DFT results

DFT (r2SCAN) run on Na2Mg(SeO4)2·2H2O [P-1], at 300 K finished: ω at 50% κph accumulation (100 nm grains) = 63 cm-1, ω at 90% κph accumulation (100 nm grains) = 206 cm-1
r2SCAN+rVV10 run on rhombohedral PtS₂ [R-3m], T = 300 K finished: ω at 50% κph accumulation (100 nm grains) = 96 cm-1, ω at 90% κph accumulation (100 nm grains) = 153 cm-1
DFT (r2SCAN) run on orthorhombic Ca₂ZnHfS₅ [Cmc2₁], T = 300 K finished: ω at 50% κph accumulation (100 nm grains) = 57 cm-1, ω at 90% κph accumulation (100 nm grains) = 155 cm-1
r2SCAN+rVV10 run on monoclinic MgHgSe₂ [Cm], T = 300 K finished: ω at 50% κph accumulation (100 nm grains) = 52 cm-1, ω at 90% κph accumulation (100 nm grains) = 187 cm-1
DFT (r2SCAN) run on hexagonal perovskite Ba₃MgSb₂O₉, T = 600 K finished: ω at 50% κph accumulation (100 nm grains) = 62 cm-1, ω at 90% κph accumulation (100 nm grains) = 310 cm-1
DFT (r2SCAN) run on monoclinic SrHfGeO₅ [C2/c], T = 600 K finished: ω at 50% κph accumulation (100 nm grains) = 90 cm-1, ω at 90% κph accumulation (100 nm grains) = 588 cm-1
r2SCAN+U run on Mg2Mn3O8 [C2/m], at 300 K finished: ω at 50% κph accumulation (100 nm grains) = 125 cm-1, ω at 90% κph accumulation (100 nm grains) = 267 cm-1
DFT (r2SCAN) run on monoclinic LiSmP₄O₁₂ [C2/c], T = 300 K finished: ω at 50% κph accumulation (100 nm grains) = 62 cm-1, ω at 90% κph accumulation (100 nm grains) = 288 cm-1
DFT (r2SCAN) run on orthorhombic Ba₃CaSn₂ [Ibam], T = 300 K finished: ω at 50% κph accumulation (100 nm grains) = 33 cm-1, ω at 90% κph accumulation (100 nm grains) = 114 cm-1
DFT (r2SCAN) run on Ba2YTaO6 [I4/m], at 300 K finished: ω at 50% κph accumulation (100 nm grains) = 125 cm-1, ω at 90% κph accumulation (100 nm grains) = 330 cm-1
DFT (r2SCAN) run on double perovskite Ba2ScTaO6 [Fm-3m], at 300 K finished: ω at 50% κph accumulation (100 nm grains) = 123 cm-1, ω at 90% κph accumulation (100 nm grains) = 312 cm-1
r2SCAN+rVV10 run on rock-salt BaSe [Fm-3m], at 600 K finished: ω at 50% κph accumulation (100 nm grains) = 64 cm-1, ω at 90% κph accumulation (100 nm grains) = 97 cm-1